optB88-vdW//r2SCAN+rVV10 run on 2×1 reconstruction of the Si0.5Ge0.5 (100) surface terminated with one hydrogen per dimerized atom, reaction Ge-H* + MoOCl4 → Ge-MoOCl3* + HCl, 1.22 nm² supercell (remark: r2SCAN+rVV10 missed its lab check on barriers; one random arrangement of the alloy) finished: TS energy relative to separated reactants = -0.12 eV
transition-state theory on r2SCAN+rVV10 run on bare Ru(0001), reaction Ru(tmm)(CO)3 → C7H5O3Ru* + H* (by C-H scission; Ru(tmm)(CO)3 = tricarbonyl(trimethylenemethane)ruthenium) at a full inhibitor layer of 1-octanethiol (bound by OctSH → C8H17S* + ½ H2; 5.7 per nm²), 1.57 nm² cell, gas at 10 Pa (remark: not checked against measurements; from a constrained structure, not a true saddle; the inhibitors move aside, over an unknown barrier; with estimated vibrations) finished: log10 A (s⁻¹), reaction from the adsorbed state, 250 °C = 12.5, log10 of the rate constant from the adsorbed state in s⁻¹ at 250 °C = -34.9
r2SCAN+rVV10 run on amorphous HfO2 with 6.7 OH/nm², H2O adsorbed on a full inhibitor layer of isopropanol (bound by iPrOH + OH* → C3H7O* + H2O; 5.0 per nm²), 1.19 nm² supercell (remark: this method missed its lab check on layers' densities and losses; one patch of a glass that a learned potential made) finished: energy of molecular adsorption, with negative values meaning bound = -0.82 eV
transition-state theory on optB88-vdW//r2SCAN+rVV10 run on bare W(110), reaction C6H6N* + NH3 → aniline + NH2* at a full inhibitor layer of aniline (bound by aniline → C6H6N* + ½ H2; 2.7 per nm²), 1.48 nm² cell, gas at 10 Pa (remark: r2SCAN+rVV10 missed its lab check on layers' densities and losses; includes a rearrangement of the surface; the loss may only thin the layer) finished: log10(r_net / s⁻¹) per site at 150 °C, competing reactions neglected = -7.6, log10(r_net / s⁻¹) per site at 250 °C, competing reactions neglected = -4.8, log10(r_net / s⁻¹) per site at 350 °C, competing reactions neglected = -3.1, log10(r_net / s⁻¹) per site at 450 °C, competing reactions neglected = -2.3
rev-vdW-DF2//r2SCAN+rVV10 run on β-Si3N4(0001) with 6.0 Si-H and 6.0 NH per nm², reaction Si-H* + MoCl5 → Si-MoCl4* + HCl, 1.50 nm² cell (remark: r2SCAN+rVV10 missed its lab check on barriers; an approximate top, which may be no true saddle) finished: TS energy relative to separated reactants = 0.61 eV
r2SCAN+rVV10 run on (110) face of silicon in which every outermost atom carries one hydrogen atom, MoCl5 adsorbed, 1.25 nm² supercell finished: Δμz of the cell on adsorption, with z along the outward normal and positive meaning positive end outward = -0.21 e Å, ΔE_ZPE of adsorption = 0.01 eV, entropy of adsorption in the harmonic approximation at 250 °C and 1 bar = -167 J/(mol K)
optB88-vdW//r2SCAN+rVV10 run on bare Cu(111), reaction [C4H9S]* + CoCp(CO)2 → C5H5* + [C4H9S]Co(CO)2 (CoCp(CO)2 = dicarbonyl(cyclopentadienyl)cobalt) at a full inhibitor layer of butanethiol (bound by BuSH → C4H9S* + ½ H2; 6.1 per nm²), 1.48 nm² cell (remark: not checked against measurements; an inhibitor lifts off the surface, over an unknown barrier; from a constrained structure, not a true saddle; its electronic state is in doubt) finished: TS energy relative to separated reactants = 3.09 eV, activation barrier from the adsorbed state = 3.61 eV
transition-state theory on HSE06-D3(BJ)//r2SCAN+rVV10 run on Mo(cht)(CO)3-dosed a-TiO2, 4.1 OH/nm², i.e. O-H* + Mo(cht)(CO)3 → O-Mo(CO)3(cht·H)*, reaction Mo(CO)3(cht·H)* + H2 → MoH(CO)3* + cht·H2, lateral cell area 1.46 nm², under 10 Pa of gas (remark: not checked against measurements; one patch of a glass that a learned potential made; with estimated vibrations) finished: log10(r_net / s⁻¹) per site at 150 °C, competing reactions neglected = -8.6, log10(r_net / s⁻¹) per site at 250 °C, competing reactions neglected = -6.5, log10(r_net / s⁻¹) per site at 350 °C, competing reactions neglected = -5.0, log10(r_net / s⁻¹) per site at 450 °C, competing reactions neglected = -3.9